{"compound": "WIn6O12", "space_group": "No. 148", "system": "interstitial H, in the growth limit that most favours this defect", "method": "r2SCAN with HSE06 band edges", "remark": "further charges may be stable", "formation energy with Fermi level at valence band top (charge +1) [eV]": -2.25, "formation energy with Fermi level at valence band top (charge 0) [eV]": 1.28, "formation energy with Fermi level at valence band top (charge -1) [eV]": 5.54}
{"compound": "RhSrSi2(001) surface", "space_group": "No. 11", "system": "outermost layer Si, subsurface Sr", "method": "r²SCAN", "surface energy [J/m2]": 1.01}
{"compound": "wurtzite ZnSe(21-30) surface", "system": "outermost layer ZnSe, subsurface ZnSe", "method": "r²SCAN", "tensile surface stress averaged over directions [N/m]": 0.2}
{"compound": "La2NCl3(010) surface", "space_group": "No. 72", "system": "outermost layer Cl, subsurface La", "method": "r²SCAN", "surface energy [J/m2]": 0.31}
{"compound": "MgNb2S4", "space_group": "Pnnm", "system": "(130) surface, ending in S over S and 2 Nb", "method": "r²SCAN", "work function [eV]": 4.58}
{"compound": "V3LaO9", "space_group": "No. 11", "system": "vanadium on the La site", "method": "r2SCAN with HSE06 band edges", "remark": "further charges may be stable", "unpaired electrons (charge +2)": 0.00, "unpaired electrons (charge +1)": 1, "unpaired electrons (charge -1)": 3}
{"compound": "La4N2Se3", "space_group": "No. 15", "system": "Zr on the La site, 8f (0.16, 0.42, 0.57), growth conditions giving the lowest defect formation energy", "method": "r2SCAN+rVV10 with HSE06 band edges", "remark": "further charges may be stable", "formation energy with Fermi level in mid gap [eV]": 0.58}
{"compound": "Ga2Sr3O6", "space_group": "No. 139", "system": "F on the O site, 8g site at (0, 0.5, 0.08)", "method": "HSE", "transition level above valence band (+1/0) [eV]": 2.83, "transition level below conduction band (+1/0) [eV]": 0.02}
{"compound": "orthorhombic CuLa2O4(110) surface", "system": "outermost layer half a layer of Cu, subsurface La, from the bulk band edges", "method": "r²SCAN", "electron affinity [eV]": 2.47}
{"compound": "La3Si3Cl2(51-2) surface", "space_group": "No. 12", "system": "outermost layer SiCl, subsurface La2Si2Cl", "method": "r2SCAN+rVV10", "work function [eV]": 3.10}
{"compound": "wurtzite GaN", "space_group": "P63mc", "system": "Si on Ga's site next to interstitial F", "method": "HSE", "remark": "Si_Ga–F_i(+2) can rearrange into a lower defect", "transition level above valence band (+2/0) [eV]": 0.27, "transition level below conduction band (+2/0) [eV]": 2.92}
{"compound": "Y2TeSe2", "space_group": "Immm", "system": "Y vacancy", "method": "r2SCAN+rVV10 with HSE06 band edges", "unpaired electrons (charge +3)": 0.00, "unpaired electrons (charge +2)": 1, "unpaired electrons (charge +1)": 0.00, "unpaired electrons (charge -2)": 1, "unpaired electrons (charge -3)": 0.00}